DFT (r2SCAN) predicts that CuZn2AlSe4 (space group I-42m) has a copper phonon band centre of 116 cm-1, a zinc phonon band centre of 145 cm-1, an aluminum phonon band centre of 312 cm-1 and a selenium phonon band centre of 162 cm-1.
r2SCAN+rVV10 gives TiGeTe6 (space group C2/m) a titanium phonon band centre of 231 cm-1, a germanium phonon band centre of 151 cm-1 and a tellurium phonon band centre of 98 cm-1.
r2SCAN+rVV10 gives FrBaSbS4 (space group P2_1/m) a francium phonon band centre of 41 cm-1, a barium phonon band centre of 79 cm-1, an antimony phonon band centre of 164 cm-1 and a sulfur phonon band centre of 205 cm-1.
r2SCAN+rVV10 predicts that LaAu3(CN)6·3H2O (space group P6_3/mcm) has a lanthanum phonon band centre of 135 cm-1, a gold phonon band centre of 83 cm-1, a carbon phonon band centre of 698 cm-1, an oxygen phonon band centre of 380 cm-1, a nitrogen phonon band centre of 542 cm-1 and a hydrogen phonon band centre of 1621 cm-1.
DFT (r2SCAN) predicts that Ba4PdTi2O10 (space group Cmce) has a barium phonon band centre of 99 cm-1, a palladium phonon band centre of 261 cm-1, a titanium phonon band centre of 329 cm-1 and an oxygen phonon band centre of 385 cm-1.
DFT (r2SCAN) predicts that Nb5Ge3B (space group P6_3/mcm) has a niobium phonon band centre of 188 cm-1, a germanium phonon band centre of 197 cm-1 and a boron phonon band centre of 526 cm-1.
DFT (r2SCAN) predicts that MgAg2Zn (space group Fm-3m) has a magnesium phonon band centre of 228 cm-1, a silver phonon band centre of 89 cm-1 and a zinc phonon band centre of 120 cm-1.
r2SCAN+rVV10 predicts that C7H7CoNO6 (space group C2/c) has a nitrogen phonon band centre of 732 cm-1, a hydrogen phonon band centre of 1705 cm-1, a cobalt phonon band centre of 191 cm-1, a carbon phonon band centre of 910 cm-1 and an oxygen phonon band centre of 467 cm-1.
DFT (r2SCAN) predicts that KGd(CO3)2 (space group C2/c) has a potassium phonon band centre of 122 cm-1, a gadolinium phonon band centre of 135 cm-1, a carbon phonon band centre of 1009 cm-1 and an oxygen phonon band centre of 490 cm-1.
DFT (r2SCAN) gives cristobalite-type boron arsenate (space group I-4) a boron phonon band centre of 824 cm-1, an arsenic phonon band centre of 340 cm-1 and an oxygen phonon band centre of 547 cm-1.
DFT (r2SCAN) predicts that inverse spinel MgGa2O4 (space group Imma) has a magnesium phonon band centre of 374 cm-1, a gallium phonon band centre of 244 cm-1 and an oxygen phonon band centre of 487 cm-1.
DFT (r2SCAN) predicts that Zn2SeS (space group R3m) has a zinc phonon band centre of 148 cm-1, a selenium phonon band centre of 168 cm-1 and a sulfur phonon band centre of 264 cm-1.
DFT (r2SCAN) gives LiMnAs (space group P4/nmm) a lithium phonon band centre of 302 cm-1, a manganese phonon band centre of 168 cm-1 and an arsenic phonon band centre of 155 cm-1.
DFT (r2SCAN) predicts that Sr2PtAlO6 (space group P-1) has a phonon band center of 328 cm-1, a θD (from mean phonon frequency) of 629 K, a largest phonon DOS gap of 137 cm-1, a zero-point energy of 61.0 meV/atom and a constant-volume specific heat (Cv, 298 K) of 0.401 J/(g K).
DFT (r2SCAN) gives 3R-copper indium oxide a copper phonon band centre of 160 cm-1, an indium phonon band centre of 172 cm-1 and an oxygen phonon band centre of 457 cm-1.
DFT (r2SCAN) predicts that BaGe2P2 (space group P42mc) has a barium phonon band centre of 72 cm-1, a germanium phonon band centre of 185 cm-1 and a phosphorus phonon band centre of 252 cm-1.
r2SCAN+rVV10 gives CuSe6F2 (space group P-1) a phonon band center of 164 cm-1, a θD (from mean phonon frequency) of 315 K, a largest phonon DOS gap of 171 cm-1, a zero-point energy of 30.5 meV/atom and a constant-volume specific heat (Cv, 298 K) of 0.363 J/(g K).
DFT (r2SCAN) predicts that Ba3ScRhO6 (space group R-3c) has a barium phonon band centre of 111 cm-1, a scandium phonon band centre of 289 cm-1, a rhodium phonon band centre of 242 cm-1 and an oxygen phonon band centre of 378 cm-1.
DFT (r2SCAN) gives Ga4As3P (space group P-43m) a gallium phonon band centre of 177 cm-1, an arsenic phonon band centre of 191 cm-1 and a phosphorus phonon band centre of 306 cm-1.
DFT (r2SCAN) gives BaB2O4 (barium borate) (space group R3c) a barium phonon band centre of 99 cm-1, a boron phonon band centre of 904 cm-1 and an oxygen phonon band centre of 504 cm-1.
DFT (r2SCAN) gives ZnF3 (space group R-3c) a phonon band center of 248 cm-1, a θD (from mean phonon frequency) of 476 K, a largest phonon DOS gap of 0 cm-1, a zero-point energy of 46.2 meV/atom and a constant-volume specific heat (Cv, 298 K) of 0.710 J/(g K).
DFT (r2SCAN) gives Ba7Ga(BO3)6 (space group R-3) a barium phonon band centre of 93 cm-1, a gallium phonon band centre of 192 cm-1, a boron phonon band centre of 852 cm-1 and an oxygen phonon band centre of 430 cm-1.
DFT (r2SCAN) predicts that RuP3 (space group P-1) has a ruthenium phonon band centre of 226 cm-1 and a phosphorus phonon band centre of 358 cm-1.
DFT (r2SCAN) gives ZrSiS (zirconium silicon sulfide) (space group P4/nmm) a phonon band center of 256 cm-1, a θD (from mean phonon frequency) of 491 K, a largest phonon DOS gap of 0 cm-1, a zero-point energy of 47.6 meV/atom and a constant-volume specific heat (Cv, 298 K) of 0.432 J/(g K).